Calculated properties

Co(C₆H₅O₃)(H₂O)₄⁺ (aq), octahedral, quartet, ligand bound by 1 carbonyl O and 1 phenolic O; ligand, in any protonation state: maltolate by ωB97M-V/SMD//B3LYP-D4 with no outer waters → partial charge on Co from IAO population analysis 1.41 e, intrinsic atomic orbital charge on the maltolate ligand -0.74 e, mean q_IAO per H₂O ligand 0.08 e, IAO charge on the most positive H 0.433 e, spin population at the Co center 2.78
aqueous [CoF2(OH)(H2O)3], octahedral, singlet by ωB97M-V/SMD//B3LYP-D4 with no outer waters (remark: a closed shell was kept, though an open one is lower) → partial charge on Co from IAO population analysis 1.53 e, ⟨q_IAO⟩ of the F ligands -0.73 e, mean q_IAO per H₂O ligand 0.17 e, partial charge on the hydroxide ligand from intrinsic atomic orbital analysis -0.58 e, IAO charge on the most positive H 0.440 e
aqueous species Co(C₂H₄NO₂)(H₂O)₄²⁺, octahedral, singlet, ligand bound by 1 amine N and 1 carboxyl O; ligand, in any protonation state: glycinate by ωB97M-V/SMD//B3LYP-D4 with no outer waters → partial charge on Co from IAO population analysis 1.45 e, intrinsic atomic orbital charge on the glycinate ligand -0.27 e, mean q_IAO per H₂O ligand 0.21 e, IAO charge on the most positive H 0.455 e
aqueous species Co(NH₃)₄(OH)(H₂O)²⁺, oct., spin mult. 1 by ωB97M-V/SMD//B3LYP-D4 with no outer waters → partial charge on Co from IAO population analysis 1.36 e, average IAO charge per NH3 ligand 0.27 e, sum of IAO atomic charges over the coordinated water molecule 0.16 e, partial charge on the hydroxide ligand from intrinsic atomic orbital analysis -0.62 e, IAO charge on the most positive H 0.441 e
Co(C₂H₃O₃)(H₂O)₄⁺ (aq), octahedral, quartet, ligand bound by 1 alcohol OH and 1 carboxyl O, protonated at coordinated alcohol O; ligand, in any protonation state: glycolate by ωB97M-V/SMD//B3LYP-D4 with no outer waters → partial charge on Co from IAO population analysis 1.43 e, intrinsic atomic orbital charge on the glycolate ligand -0.78 e, mean q_IAO per H₂O ligand 0.09 e, IAO charge on the most positive H 0.435 e, spin population at the Co center 2.79
[Co(HO₂)(OH)(H₂O)₄] (solvent: water), octahedral, quartet, ligand bound by 1 O, protonated at O; ligand, in any protonation state: peroxide by ωB97M-V/SMD//B3LYP-D4 with no outer waters → partial charge on Co from IAO population analysis 1.37 e, net charge on the HO₂ ligand from IAO population analysis -0.88 e, mean q_IAO per H₂O ligand 0.06 e, partial charge on the hydroxide ligand from intrinsic atomic orbital analysis -0.74 e, IAO charge on the most positive H 0.430 e, spin population at the Co center 2.75
aqueous [Co(NH3)(H2O)5]²⁺, octahedral, quartet by ωB97M-V/SMD//B3LYP-D4 with no outer waters → partial charge on Co from IAO population analysis 1.42 e, intrinsic atomic orbital charge on the ammonia ligand 0.14 e, mean q_IAO per H₂O ligand 0.09 e, IAO charge on the most positive H 0.435 e, spin population at the Co center 2.80
aqueous [Co(C6H5O7)(H2O)3], octahedral, singlet, ligand bound by 1 alcohol O and 2 carboxyl O, protonated at carboxyl O; ligand, in any protonation state: citrate by ωB97M-V/SMD//B3LYP-D4 with no outer waters → partial charge on Co from IAO population analysis 1.45 e, intrinsic atomic orbital charge on the citrate ligand -1.97 e, mean q_IAO per H₂O ligand 0.17 e, IAO charge on the most positive H 0.446 e